With r²SCAN, we obtain for olivine-type LiCdPO$_{4}$ a hole effective mass along the b axis of 2.6 mₑ, a hole effective mass along the a axis of 3.1 mₑ and a c-axis hole effective mass of 4.0 mₑ.

Calculations on Ru$_{2}$PtGa$_{4}$ (I4/mmm, tetragonal) with r²SCAN yield an unscreened Drude ħω_p of 4.31 eV, a minimum unscreened ħω_p over polarizations of 4.16 eV, a lowest plasmon energy ħω_pl of 18.91 eV, a plasmonic quality factor −ε$_{1}$/ε$_{2}$ at 633 nm of 0.20, a total solar absorptance of an opaque surface of 43 % and a fraction of daylight transmitted by a 10-nm-thick film of 32 %.

Calculations on CaYAgSe$_{3}$ (P2$_{1}$/m, monoclinic) with r²SCAN yield an electron band mass of 0.45 mₑ.

With r²SCAN+rVV10, we obtain for BaPdAl (P4/nmm, tetragonal) a resistivity–mean free path product along the worst axis of 73.7 ×10⁻¹⁶ Ω m².

Calculations on NiSb$_{2}$O$_{6}$ (P321, trigonal) with r²SCAN+U shifted to the HSE06 gap yield a refractive index n (λ → ∞) of 2.06, a high-frequency dielectric constant ε$_{∞}$ of 4.26, a refractive index at 589 nm of 2.15, a Δn(λ → ∞) of 0.052, a birefringence at 589 nm of 0.045 and an optical absorption edge at 1 μm⁻¹ (direct transitions only) of 2.53 eV.

With r²SCAN+rVV10, we obtain for Cu$_{2}$Pt(NH$_{3}$)$_{2}$(CN)$_{6}$ (P$\bar{3}$m1, trigonal) a theoretical direct band gap of 2.46 eV and a theoretical E$_{g}$ (with SOC) of 2.43 eV.

With r²SCAN shifted to the HSE06 gap, we obtain for RbCaIrH6 (F-43m) an optical absorption edge at 10 μm⁻¹ (direct transitions only) of 5.34 eV, a linear absorption coefficient (direct transitions, 589 nm) of 0.00 per μm and a limiting efficiency of a 0.5-micrometre-thick solar cell based on the direct absorption spectrum of 0.0 %.

Calculations on Mn$_{2}$SiS$_{4}$ olivine with r²SCAN yield an electron density-of-states effective mass of 1.0 mₑ, a conduction band effective density of states N$_{c}$ at room temperature of 2.7e+19 cm^-3, a separation between the lowest conduction band and the next one of the same spin of 0.21 eV, a hole mass of 1.1 mₑ, a valence band DOS mass of 1.8 mₑ and a 300 K effective density of valence-band states N$_{V}$ of 6e+19 cm^-3.

With r²SCAN + SOC, we obtain for Cs2In2(Te4O10)(TeO3)2 (P-1) a spin splitting ΔE$_{VB}$ of 0.00 meV, a spin-splitting coefficient α$_{VB}$ of 0.00 eV Å, a conduction-band spin splitting of 0.00 meV and a conduction-band spin-splitting constant α of 0.00 eV Å.

With r²SCAN, we obtain for La$_{2}$PdCu (Amm2, orthorhombic) an unscreened Drude ħω_p of 3.90 eV, a minimum unscreened ħω_p over polarizations of 3.46 eV, a lowest plasmon energy ħω_pl of 11.09 eV, a plasmonic quality factor −ε$_{1}$/ε$_{2}$ at 633 nm of 0.27, a total solar absorptance of an opaque surface of 41 % and a fraction of daylight transmitted by a 10-nm-thick film of 36 %.

With r²SCAN, we obtain for Sr$_{3}$In$_{2}$ (C2/c, monoclinic) a nearest-neighbour In–In distance of 2.92 angstrom and a NN Sr–In separation of 3.41 angstrom.

With r²SCAN+rVV10, we obtain for C$_{16}$H$_{16}$Se$_{2}$ (P2$_{1}$/c, monoclinic) a mean C Bader volume of 10.2 Å^3, a mean H Bader volume of 5.9 Å^3 and a mean Se Bader volume of 30.0 Å^3.

Calculations on C4H12N6O3 (P-1) with r²SCAN+rVV10 yield an elastic constant C$_{11}$ of 20.3 GPa, an elastic constant C$_{12}$ of 9.7 GPa, an elastic constant C$_{13}$ of 11.3 GPa, an elastic constant C$_{22}$ of 28.0 GPa, an elastic constant C$_{23}$ of 11.6 GPa and an elastic constant C$_{33}$ of 23.6 GPa.

With r²SCAN, we obtain for Y$_{2}$CoRhGa (Imm2, orthorhombic) a principal EFG component V$_{zz}$ at the Y site of -5.45 ×10²¹ V/m², an asymmetry parameter of the electric field gradient at Y of 0.90, a principal EFG component V$_{zz}$ at the Co site of 2.80 ×10²¹ V/m², an asymmetry parameter of the electric field gradient at Co of 0.54, a magnitude of e²qQ/h at the Co site of 28.4 MHz and a position of the highest-frequency peak in the cobalt NQR spectrum of 5.90 MHz.

Calculations on Na$_{2}$MnNpS$_{4}$ (P2/m, monoclinic) with r²SCAN yield a modulus of the Mn atomic spin moment with SO coupling of 4.39 μ_B and a modulus of the Np atomic spin moment with SO coupling of 2.76 μ_B.

With r²SCAN, we obtain for TiNbNi (Fmmm, orthorhombic) a volume-normalized absorption cross section of a small nanosphere in water (400–700 nm) of 12 μm²/μm³ and a volume-normalized absorption cross section of a small nanosphere in water (700–1350 nm) of 3.3 μm²/μm³.

With r²SCAN+U, we obtain for BaNpTcO$_{6}$ (P312, trigonal) an electron occupation of the 5p subshell per barium atom of 5.9, a Ba 5p-band center vs. VBM (occupied states) of -11.70 eV, an electron occupation of the 6d subshell per neptunium atom of 1.6, a Np 6d-band center vs. VBM (occupied states) of -4.83 eV, an electron occupation of the 5f subshell per neptunium atom of 3.6 and a Np 5f-band center vs. VBM (occupied states) of -2.65 eV.

With r²SCAN, we obtain for TiMoSn$_{4}$ (I4/mcm, tetragonal) (remark: metallic, and in good metals electrons carry most of the heat) a Pugh ratio (K/G) of 1.64, a speed of sound (longitudinal) of 4.92 km/s, a transverse wave speed c$_{T}$ of 2.85 km/s, a v$_{m}$ of 3.17 km/s, a Debye temperature θ$_{D}$ of 338 K and a minimum lattice thermal conductivity κ$_{min}$ of 0.76 W/m-K.

Calculations on SrCa$_{2}$Au$_{3}$ (P4/mmm, tetragonal) with r²SCAN yield an incompressibility of 51 GPa.

With r²SCAN, we obtain for Zr$_{2}$GeAs$_{3}$ (P$\bar{4}$m2, tetragonal) a NN Ge–As separation of 2.63 angstrom and a NN Zr–As separation of 2.79 angstrom.

Calculations on CoSnAs (P2$_{1}$/c, monoclinic) with r²SCAN yield a plasma energy ħω_p of 3.10 eV, a root-mean-square Fermi velocity of 3.80 ×10⁵ m/s, a ρ·λ of 21.1 ×10⁻¹⁶ Ω m², a smallest intraband plasma frequency of 2.34 eV, a largest principal plasma frequency of 3.50 eV and a ρλ product along the best axis of 16.7 ×10⁻¹⁶ Ω m².

Calculations on GdYAg$_{2}$Se$_{4}$ (Cmm2, orthorhombic) with r²SCAN yield a formation energy of -1.4 eV per atom.

With r²SCAN, we obtain for Co$_{2}$Zn (I4/mmm, tetragonal) an unscreened Drude ħω_p of 6.95 eV, a minimum unscreened ħω_p over polarizations of 6.27 eV, a lowest plasmon energy ħω_pl of 13.02 eV, a plasmonic quality factor −ε$_{1}$/ε$_{2}$ at 633 nm of 0.45, a total solar absorptance of an opaque surface of 31 % and a fraction of daylight transmitted by a 10-nm-thick film of 24 %.

With r²SCAN, we obtain for MgAlNpO$_{6}$ (P$\bar{3}$1c, trigonal) an energy above the convex hull of 140 meV per atom, a cohesive energy per atom of 5.77 eV per atom, a crystallographic density D$_{x}$ of 6.30 g/cm3 and a formation energy with SOC of -2.851 eV per atom.

With r²SCAN, we obtain for ordered LiTe$_{0.5}$S$_{1.5}$ (P2$_{1}$/c, monoclinic) a principal EFG component V$_{zz}$ at the Te site of -31.1 ×10²¹ V/m² and an asymmetry parameter of the electric field gradient at Te of 0.01.

With r²SCAN, we obtain for CeNiSnH (Pnma, orthorhombic) a principal EFG component V$_{zz}$ at the H site of 0.59 ×10²¹ V/m², an asymmetry parameter of the electric field gradient at H of 0.08, a magnitude of e²qQ/h at the H site of 0.041 MHz and a position of the highest-frequency peak in the hydrogen NQR spectrum of 0.031 MHz.

Calculations on C$_{4}$H$_{6}$Ag$_{2}$Mo$_{4}$N$_{6}$O$_{13}$ (P$\bar{1}$, triclinic) with HSE yield a theoretical E$_{gap}$ of 2.7 eV.

With r²SCAN, we obtain for CaLaPd$_{4}$In$_{2}$ (P$\bar{6}$m2, hexagonal) a DOS(E$_{F}$) of 0.51 per eV per atom.

Calculations on La$_{6}$Si$_{2}$PBr$_{3}$ (C2/m, monoclinic) with r²SCAN+rVV10 yield a DOS(E$_{F}$) of 0.47 per eV per atom.

With r²SCAN, we obtain for Cu$_{3}$V(PO$_{4}$)$_{4}$ (Pm, monoclinic) a principal EFG component V$_{zz}$ at the V site of 7.60 ×10²¹ V/m², an asymmetry parameter of the electric field gradient at V of 0.39, a magnitude of e²qQ/h at the V site of 9.55 MHz and a position of the highest-frequency peak in the vanadium NQR spectrum of 2.02 MHz.

Calculations on AgGaAl$_{2}$ (C2/c, monoclinic) with r²SCAN yield an ε$_{2}$^inter(0.5 eV) of 119, an ε$_{2}$^inter(0.75 eV) of 84, an ε$_{2}$^inter(1 eV) of 58, an ε$_{2}$^inter(1.25 eV) of 42, an ε$_{2}$^inter(1.5 eV) of 35 and an ε$_{2}$^inter(2 eV) of 26.

Calculations on Y2Ti3Si4 (P21/c) with r²SCAN yield a plasma energy ħω_p of 2.17 eV, a root-mean-square Fermi velocity of 2.23 ×10⁵ m/s, a ρ·λ of 25.0 ×10⁻¹⁶ Ω m², a smallest intraband plasma frequency of 1.93 eV, a largest principal plasma frequency of 2.42 eV and a ρλ product along the best axis of 20.8 ×10⁻¹⁶ Ω m².